At the GGA-PBEsol level, the band of the Hf-O stretch of OH bonded to Hf and O (mixed with the skeletal bend at O bonded to Hf and O; one mode per cell) at the reacting site after the step O-HfCl3* + H2O2 → O-HfCl2(OOH)* + HCl (earlier: HfCl4 binds at O-H and loses Cl as HCl) on hydroxylated α-cristobalite SiO2(101) (single silanols, 4.9 OH/nm²) (cell covering 1.6 square nanometres) (remark: not checked against measurements; the product may have lower forms; less sure, as it couples to atoms that were held) shows an integrated IR absorption intensity per cell, polarised along the surface normal of 3.2 km/mol.